Zn2TaN3 [Cmc21], (100) surface, 4.9 Å film / HISS / ionization energy: 6.39 eV
MgPd₃P (magnesium palladium phosphide) [#2] / optB88-vdW / density of states within about 0.4 eV of the Fermi level: 0.410 states/eV per atom